First-principles data

Formula & Case & Functional & Remark & Work function with the adsorbate [eV] \\
\hline
Ru(0001), with a quarter layer of O in hcp hollows (2×2) & reacted trisilylamine (split into H4NSi3 (on O and Ru) and 5 × H (on Ru)), coverage 0.99 per nm² & r2SCAN on r2SCAN+rVV10 geometries & other products may be lower & 4.90 \\